Calculated properties

* the reaction N2H4* + I* → NH2NH* + HI* on Cu(111): harmonic transition-state theory on optB88-vdW//rev-vdW-DF2 (remark: the same calculation in rev-vdW-DF2 missed its lab check on barriers; the path's real top is probably higher; a lower minimum lies just before the saddle; only an estimate, as no saddle converged) log10 of the forward rate constant in s⁻¹ (200 °C, per site at unit coverages) -4.2, log10 of the forward rate constant in s⁻¹ (300 °C, per site at unit coverages) -1.3, log10 of the forward rate constant in s⁻¹ (400 °C, per site at unit coverages) 0.8
* H* + NiCl2* → HCl* + NiCl* on Al-terminated NiAl(100): harmonic transition-state theory on optB88-vdW//rev-vdW-DF2 (remark: the same calculation in rev-vdW-DF2 missed its lab check on barriers; freeing the products takes more than this barrier; only an estimate, as no saddle converged; a reactant or product has no intact minimum) log10 of the forward rate constant in s⁻¹ (200 °C, per site at unit coverages) -9.5, log10 of the forward rate constant in s⁻¹ (300 °C, per site at unit coverages) -5.4, log10 of the forward rate constant in s⁻¹ (400 °C, per site at unit coverages) -2.5
* H transfer from adsorbed Hacac to the Ir(100) surface to form adsorbed acetylacetonate, Hacac: acetylacetone (enol), acac: acetylacetonate: harmonic transition-state theory on rev-vdW-DF2 (remark: this method missed its lab check on barriers) log10 of the forward rate constant in s⁻¹ (200 °C) 5.8, log10 of the forward rate constant in s⁻¹ (300 °C) 7.2, log10 of the forward rate constant in s⁻¹ (400 °C) 8.2, log10 of the backward rate constant in s⁻¹ (300 °C, per site at unit coverages) 4.7, log10 of the reaction probability per collision from the gas (300 °C) 0.0
* dissociation of adsorbed Ni(CH2CHCH2)2 into adsorbed Ni(CH2CHCH2)(CH2CHCH) and H on Ni/Si-terminated NiSi(111) with 5.2 preadsorbed Cl atoms per nm², lateral cell area: 1.16 nm²: harmonic transition-state theory on optB88-vdW//rev-vdW-DF2 (remark: the same calculation in rev-vdW-DF2 missed its lab check on clean surfaces' barriers; the layer rearranges into a higher form than its reference, and a lower one may exist; the barrier may be too high, as the path starts above the reactants' lowest state; the search may have missed a lower arrangement of the layer; may be too fast, as any rise to the separated fragments isn't counted) log10 of the forward rate constant in s⁻¹ (200 °C) 0.3, log10 of the forward rate constant in s⁻¹ (300 °C) 2.4, log10 of the forward rate constant in s⁻¹ (400 °C) 3.9
* reaction Cu(iPr-amd)* + H* → Cu* + HiPr-amd* on Al/Cu-terminated η2-CuAl(001) (axes b < c < a), HiPr-amd: N,N'-diisopropylacetamidine, iPr-amd: N,N'-diisopropylacetamidinate: harmonic transition-state theory on r2SCAN+rVV10//rev-vdW-DF2 (remark: the same calculation in rev-vdW-DF2 missed its lab check on barriers) log10 of the forward rate constant in s⁻¹ (200 °C, per site at unit coverages) -1.6, log10 of the forward rate constant in s⁻¹ (300 °C, per site at unit coverages) 0.9, log10 of the forward rate constant in s⁻¹ (400 °C, per site at unit coverages) 2.7, log10 of the backward rate constant in s⁻¹ (300 °C, per site at unit coverages) 6.9
* the reaction Ru(CH3)Cl3* + H* → RuCl3* + CH4* on Al/Ru-terminated RuAl(110): harmonic transition-state theory on r2SCAN+rVV10//rev-vdW-DF2 (remark: the same calculation in rev-vdW-DF2 missed its lab check on barriers; the saddle is only one stage's, and another may be higher; DFT didn't follow the whole path; the slab's lower magnetic state isn't used) log10 of the forward rate constant in s⁻¹ (200 °C, per site at unit coverages) 1.4, log10 of the forward rate constant in s⁻¹ (300 °C, per site at unit coverages) 3.5, log10 of the forward rate constant in s⁻¹ (400 °C, per site at unit coverages) 5.1, log10 of the backward rate constant in s⁻¹ (300 °C, per site at unit coverages) 8.3
* TiCl4* → TiCl3* + Cl* step on Al-terminated Al3Ti(110) at a C2H5 precoverage of 5.7 nm⁻², lateral cell area: 1.4 nm²: harmonic transition-state theory on optB88-vdW//rev-vdW-DF2 (remark: the same calculation in rev-vdW-DF2 missed its lab check on clean surfaces' barriers; the program warned about an electronic state; the layer rearranges into a higher form than its reference, and a lower one may exist; only an estimate, as no saddle converged; may be too fast, as any rise to the separated fragments isn't counted) log10 of the forward rate constant in s⁻¹ (200 °C) -0.8, log10 of the forward rate constant in s⁻¹ (300 °C) 1.6, log10 of the forward rate constant in s⁻¹ (400 °C) 3.3, log10 of the reaction probability per collision from the gas (300 °C, if the layer doesn't block it) -9.9
* reaction HfH(cyclo[CCHCHCHCH])Cp(NH)Cl* → HfH(cyclo[CCHCHCHCH])Cp(NH)* + Cl* on Hf/N-terminated HfN(100): harmonic transition-state theory on optB88-vdW//rev-vdW-DF2 (remark: the same calculation in rev-vdW-DF2 missed its lab check on barriers) log10 of the forward rate constant in s⁻¹ (200 °C) 10.8, log10 of the forward rate constant in s⁻¹ (300 °C) 11.1, log10 of the forward rate constant in s⁻¹ (400 °C) 11.3, log10 of the backward rate constant in s⁻¹ (300 °C, per site at unit coverages) 9.3
* reaction Mo(CH3C(CH2)(CH3)N)((CH3)3CN)* → Mo((CH3)3CN)* + CH3C(CH2)(CH3)N* on Mo/Si-terminated tetragonal MoSi2(110): harmonic transition-state theory on rev-vdW-DF2 (remark: this method missed its lab check on barriers) log10 of the forward rate constant in s⁻¹ (200 °C) -1.9, log10 of the forward rate constant in s⁻¹ (300 °C) 0.7, log10 of the forward rate constant in s⁻¹ (400 °C) 2.6, log10 of the backward rate constant in s⁻¹ (300 °C, per site at unit coverages) 6.0
* NH3* dissociation to NH2* + H* on the Ru/Si termination of CsCl-type RuSi(110), N-precovered at 6.2 nm⁻², lateral cell area: 0.97 nm²: harmonic transition-state theory on optB88-vdW//rev-vdW-DF2 (remark: the same calculation in rev-vdW-DF2 missed its lab check on clean surfaces' barriers; the surface itself rearranges) log10 of the forward rate constant in s⁻¹ (200 °C) 1.1, log10 of the forward rate constant in s⁻¹ (300 °C) 3.2, log10 of the forward rate constant in s⁻¹ (400 °C) 4.7
* O split-off from the MoO2(acac)2 adsorbate, leaving MoO(acac)2* and O*, on Mo(110) precoated with 11.4 Si per square nanometre, 1.75 nm² cell, acac: acetylacetonate: harmonic transition-state theory on RPBE//rev-vdW-DF2 (remark: the surface itself rearranges; only an estimate, as no saddle converged; may be too fast, as any rise to the separated fragments isn't counted) log10 of the forward rate constant in s⁻¹ (200 °C) -10.6, log10 of the forward rate constant in s⁻¹ (300 °C) -6.6, log10 of the forward rate constant in s⁻¹ (400 °C) -3.8, log10 of the reaction probability per collision from the gas (300 °C) -12.5
* decomposition of TaCl5* to TaCl4* + Cl* over silicon-terminated TaSi2(10-12) with preadsorbed tantalum (17.7 atoms/nm²), lateral cell area: 1.53 nm²: harmonic transition-state theory on RPBE//rev-vdW-DF2 (remark: the surface itself rearranges; an adsorbed state may be short-lived; it may split as it lands; the layer has a lower arrangement that the search missed; may be too fast, as any rise to the separated fragments isn't counted) log10 of the forward rate constant in s⁻¹ (200 °C) 2.8, log10 of the forward rate constant in s⁻¹ (300 °C) 4.5, log10 of the forward rate constant in s⁻¹ (400 °C) 5.7
* surface reaction SiI2N(CH3)2(ads) → SiIN(CH3)2(ads) + I(ads) on ScSi(010) with mixed Sc/Si termination (c < a < b): harmonic transition-state theory on RPBE//rev-vdW-DF2 (remark: the saddle is mainly another motion than the bond's breaking; a reactant or product has no intact minimum) log10 of the forward rate constant in s⁻¹ (200 °C) 11.5, log10 of the forward rate constant in s⁻¹ (300 °C) 11.6, log10 of the forward rate constant in s⁻¹ (400 °C) 11.7
* AlH(CH3)2(ad) → Al(CH3)2(ad) + H(ad) on Al/Ir-terminated IrAl(110) precovered with CH3 at 7.8 × 10¹⁴ cm⁻², lateral cell area: 1.02 nm²: harmonic transition-state theory on r2SCAN+rVV10//rev-vdW-DF2 (remark: the same calculation in rev-vdW-DF2 missed its lab check on clean surfaces' barriers; an adsorbed state may be short-lived; the surface itself rearranges; the layer rearranges into a higher form than its reference, and a lower one may exist) log10 of the forward rate constant in s⁻¹ (200 °C) 5.3, log10 of the forward rate constant in s⁻¹ (300 °C) 6.2, log10 of the forward rate constant in s⁻¹ (400 °C) 6.9, log10 of the backward rate constant in s⁻¹ (300 °C, per site at unit coverages) 0.3
* reaction Hf(N(CH3)2)(Cp)* → Hf(N(CH3)2)* + (Cp)* on Si-terminated HfSi(210) (axes b < c < a): harmonic transition-state theory on optB88-vdW//rev-vdW-DF2 (remark: the same calculation in rev-vdW-DF2 missed its lab check on barriers; the saddle has no imaginary mode on a rigid slab; a much lower path may exist) log10 of the forward rate constant in s⁻¹ (200 °C) -8.9, log10 of the forward rate constant in s⁻¹ (300 °C) -5.1, log10 of the forward rate constant in s⁻¹ (400 °C) -2.5, log10 of the backward rate constant in s⁻¹ (300 °C, per site at unit coverages) 7.6
* reaction SiH3CH3* → CH3* + SiH3* on Si-terminated CoSi2(111) precovered with 3.4 acac per nm², 1.49 nm² cell, acac: acetylacetonate: harmonic transition-state theory on r2SCAN+rVV10//rev-vdW-DF2 (remark: the same calculation in rev-vdW-DF2 missed its lab check on clean surfaces' barriers; the surface itself rearranges; the layer has a lower arrangement that the search missed; the layer rearranges into a higher form than its reference, and a lower one may exist; the barrier may be too low, as DFT didn't follow the whole path) log10 of the forward rate constant in s⁻¹ (200 °C) -5.7, log10 of the forward rate constant in s⁻¹ (300 °C) -2.6, log10 of the forward rate constant in s⁻¹ (400 °C) -0.5
* the reaction SiHCl3* → SiHCl2* + Cl* on Si-terminated C54-TiSi2(111) precovered with 10.3 Cl per nm², 1.36 nm² cell: harmonic transition-state theory on rev-vdW-DF2 (remark: this method missed its lab check on clean surfaces' barriers; the surface itself rearranges; the layer rearranges into a lower form than its reference; the layer has a lower arrangement that the search missed; counts from the reactant's rearranged layer; the top may be too high, as its layer is in a higher form than the reactant's; may include a further rebuilding of the surface) log10 of the forward rate constant in s⁻¹ (200 °C) -12.7, log10 of the forward rate constant in s⁻¹ (300 °C) -8.5, log10 of the forward rate constant in s⁻¹ (400 °C) -5.6
* H2* → 2 H* on the (110) facet of Al3Ta, Al-terminated and precovered with 17.2 Al per nm², lateral cell area: 1.4 nm²: harmonic transition-state theory on rev-vdW-DF2 (remark: this method missed its lab check on clean surfaces' barriers; a stray imaginary mode, so a lower structure may lie near) log10 of the forward rate constant in s⁻¹ (200 °C) -1.2, log10 of the forward rate constant in s⁻¹ (300 °C) 0.7, log10 of the forward rate constant in s⁻¹ (400 °C) 2.0
* reaction Al(C2H5)* → Al* + C2H5* on Al/Cu-terminated θ-CuAl2(101): harmonic transition-state theory on rev-vdW-DF2 (remark: this method missed its lab check on barriers) log10 of the forward rate constant in s⁻¹ (200 °C) 4.4, log10 of the forward rate constant in s⁻¹ (300 °C) 5.7, log10 of the forward rate constant in s⁻¹ (400 °C) 6.7, log10 of the backward rate constant in s⁻¹ (300 °C, per site at unit coverages) 6.6
* reaction Ni(CH2CHCH2)(Cp)* + O* → Ni(Cp)* + CH2CHCH2O* on Ni(111): harmonic transition-state theory on r2SCAN+rVV10//rev-vdW-DF2 (remark: the same calculation in rev-vdW-DF2 missed its lab check on barriers; the path may rise further; only an estimate, as no saddle converged) log10 of the forward rate constant in s⁻¹ (200 °C, per site at unit coverages) 9.3, log10 of the forward rate constant in s⁻¹ (300 °C, per site at unit coverages) 9.8, log10 of the forward rate constant in s⁻¹ (400 °C, per site at unit coverages) 10.0, log10 of the backward rate constant in s⁻¹ (300 °C, per site at unit coverages) 1.1
* reaction Rh(acac)(cod)* + O* → Rh(cod)* + CH3C(O)2CHC(CH3)O* on Rh(111) precovered with 5.1 O per nm², 1.57 nm² cell, acac: acetylacetonate, cod: 1,5-cyclooctadiene: harmonic transition-state theory on r2SCAN+rVV10//rev-vdW-DF2 (remark: the same calculation in rev-vdW-DF2 missed its lab check on clean surfaces' barriers; the barrier may be far too high, as the path may not begin at the reactant's lowest pose; the barrier may be too low, as DFT didn't follow the whole path; DFT didn't follow the whole path; the slab's lower magnetic state isn't used; may be too fast, as any rise to the separated fragments isn't counted) log10 of the forward rate constant in s⁻¹ (200 °C, per site at unit coverages) -5.5, log10 of the forward rate constant in s⁻¹ (300 °C, per site at unit coverages) -2.3, log10 of the forward rate constant in s⁻¹ (400 °C, per site at unit coverages) 0.0
* reaction Ru(dmbd)(CO)3* → Ru(dmbd)(CO)2* + CO* on Ru(10-15) precovered with 5.9 CO per nm², 1.69 nm² cell, dmbd: 2,3-dimethylbutadiene: harmonic transition-state theory on rev-vdW-DF2 (remark: this method missed its lab check on clean surfaces' barriers; no saddle, and the path may rise further; may be too fast, as any rise to the separated fragments isn't counted) log10 of the forward rate constant in s⁻¹ (200 °C) 9.5, log10 of the forward rate constant in s⁻¹ (300 °C) 10.0, log10 of the forward rate constant in s⁻¹ (400 °C) 10.4
* H atom transfer from adsorbed SiHCH3 to the Si-terminated Mo5Si3(110) surface, leaving SiCH3*: harmonic transition-state theory on RPBE//rev-vdW-DF2 log10 of the forward rate constant in s⁻¹ (200 °C) 11.5, log10 of the forward rate constant in s⁻¹ (300 °C) 11.7, log10 of the forward rate constant in s⁻¹ (400 °C) 11.9, log10 of the backward rate constant in s⁻¹ (300 °C, per site at unit coverages) 8.5
* SiH4* → SiH3* + H* (MnP-type RhSi(011), b < a < c, Si-terminated, precovered with 15.2 Si nm⁻²), lateral cell area: 1.58 nm²: harmonic transition-state theory on rev-vdW-DF2 (remark: this method missed its lab check on clean surfaces' barriers) log10 of the forward rate constant in s⁻¹ (200 °C) 4.1, log10 of the forward rate constant in s⁻¹ (300 °C) 5.3, log10 of the forward rate constant in s⁻¹ (400 °C) 6.1, log10 of the backward rate constant in s⁻¹ (300 °C, per site at unit coverages) -1.7, log10 of the reaction probability per collision from the gas (300 °C) -6.0
* decomposition of H2O* to OH* + H* over silicon-terminated Mo3Si(110) with preadsorbed oxygen (17.7 atoms/nm²), lateral cell area: 1.35 nm²: harmonic transition-state theory on r2SCAN+rVV10//rev-vdW-DF2 (remark: the same calculation in rev-vdW-DF2 missed its lab check on clean surfaces' barriers; the surface itself rearranges; the layer rearranges into a lower form than its reference; the layer has a lower arrangement that the search missed; the barrier may be far too high, as the path may not begin at the reactant's lowest pose; counts from the reactant's rearranged layer; the top may be too high, as its layer is in a higher form than the reactant's; may include a further rebuilding of the surface; only an estimate, as no saddle converged; may be too fast, as any rise to the separated fragments isn't counted) log10 of the forward rate constant in s⁻¹ (200 °C) -16.7, log10 of the forward rate constant in s⁻¹ (300 °C) -11.5, log10 of the forward rate constant in s⁻¹ (400 °C) -7.9
* the reaction SiBrCH3* → SiCH3* + Br* on Si-terminated ZrSi2(021) (axes c < a < b): harmonic transition-state theory on r2SCAN+rVV10//rev-vdW-DF2 (remark: the same calculation in rev-vdW-DF2 missed its lab check on barriers) log10 of the forward rate constant in s⁻¹ (200 °C) 9.6, log10 of the forward rate constant in s⁻¹ (300 °C) 10.1, log10 of the forward rate constant in s⁻¹ (400 °C) 10.5, log10 of the backward rate constant in s⁻¹ (300 °C, per site at unit coverages) 2.4
* reaction Ta(NH3)Cp2* → Ta(NH3)(Cp)* + (Cp)* on N-terminated ε-TaN(10-11): harmonic transition-state theory on rev-vdW-DF2 (remark: this method missed its lab check on barriers; a much lower path may exist; an earlier saddle may be higher; only an estimate, as no saddle converged) log10 of the forward rate constant in s⁻¹ (200 °C) -0.1, log10 of the forward rate constant in s⁻¹ (300 °C) 2.5, log10 of the forward rate constant in s⁻¹ (400 °C) 4.4, log10 of the backward rate constant in s⁻¹ (300 °C, per site at unit coverages) -4.0
* reaction Ti(Cp)* → Ti(cyclo[CCHCHCHCH])* + H* on Si/Ti-terminated Ti5Si3(0001): harmonic transition-state theory on RPBE//rev-vdW-DF2 log10 of the forward rate constant in s⁻¹ (200 °C) 2.4, log10 of the forward rate constant in s⁻¹ (300 °C) 4.2, log10 of the forward rate constant in s⁻¹ (400 °C) 5.4
* surface reaction CHCHCHCHCHCH_ads → CHCHCHCHCCH_ads + H_ads on single-crystal W(110): harmonic transition-state theory on RPBE//rev-vdW-DF2 log10 of the forward rate constant in s⁻¹ (200 °C) 12.0, log10 of the forward rate constant in s⁻¹ (300 °C) 12.2, log10 of the forward rate constant in s⁻¹ (400 °C) 12.3, log10 of the backward rate constant in s⁻¹ (300 °C, per site at unit coverages) 2.9